Simulation summary

PBEsol ΔSCF on r²SCAN+rVV10 geometries run on a-SiO2 functionalized with OH at 4.1 groups/nm², surface O atom (bonded to Si, and to S of the adsorbate; 2.3 Å below the adsorbate-free surface's top heavy atom) beside adsorbed atomic S, surface coverage 0.69 nm⁻² (remark: its lab check passed, but had no case like this; one small patch, and a learned potential made the glass; the surface is metastable, as it has a lower form; a bond of the surface opens) finished: O 1s core-level binding energy (CLBE, from the surface's pre-adsorption vacuum level, aligned to one measured peak) = 538.45 eV, oxygen 1s core-electron binding energy shift (ΔCEBE) from the same level in the substrate = 0.28 eV
HSE06 ΔSCF on r²SCAN+rVV10 geometries run on clean (-111)-oriented monoclinic HfO2 surface, surface O atom (bonded to 2 Hf, and to C of the adsorbate; level with the adsorbate-free surface's top heavy atom) beside intact adsorbed CO2, surface coverage 0.76 nm⁻² (remark: its lab check passed, but had no case like this) finished: O 1s core-level binding energy (CLBE, from the surface's pre-adsorption vacuum level, aligned to one measured peak) = 537.16 eV, oxygen 1s core-electron binding energy shift (ΔCEBE) from the same level in the substrate = 1.67 eV